Compound	Space group	System	Theory	Result
CsCl-type CdCa	-	-	DFT-PBE	density of states within about 0.2 eV of the Fermi energy 0.676 states/eV per atom; mean Fermi velocity ⟨v_F⟩ 6.890 10⁵ m/s
intermetallic CaZrPd2Pb	No. 65	under an applied pressure of 1 GPa	rSCAN	density of states within about 0.2 eV of the Fermi energy 0.477 states/eV per atom
PdAuSn8	C222	-0.8% biaxial strain in the (010) plane	rSCAN	density of states within about 0.2 eV of the Fermi energy 0.367 states/eV per atom; average in-plane stress (tensile positive) -0.685 GPa
Nb2AsP	Imm2	-1.5% biaxial strain in the (001) plane	WC	density of states within about 0.2 eV of the Fermi energy 0.191 states/eV per atom
platinum nickel germanide (PtNiGe)	No. 194	-	rev-vdW-DF2	density of states within about 0.2 eV of the Fermi energy 0.599 states/eV per atom
Sn2Si3C4Ge	No. 160	under an applied pressure of 1.5 GPa	rev-vdW-DF2	density of states within about 0.2 eV of the Fermi energy 0.187 states/eV per atom
intermetallic LiFe2Tl	No. 194	-	DFT-PBE	density of states within about 0.2 eV of the Fermi energy 0.825 states/eV per atom; spin polarization near the Fermi level -50.10 %; maximum site-projected spin moment 2.398 μ_B
LiPt4PBi2	No. 123	-	DFT-PBEsol	density of states within about 0.2 eV of the Fermi energy 0.536 states/eV per atom